| formula | case | method | remark | energy difference from the monoclinic phase, E − E_monoclinic [meV per formula unit] |
|---|---|---|---|---|
| Ge:HfO₂ in the non-polar Pbcn phase, 25% Ge on cation sites | no applied stress, one SQS realization with cell contents Hf₂₄Ge₈O₆₄ | HSE06 on r²SCAN+rVV10 geometries | not checked against measurements; the monoclinic phase is strongly distorted | -7.0 |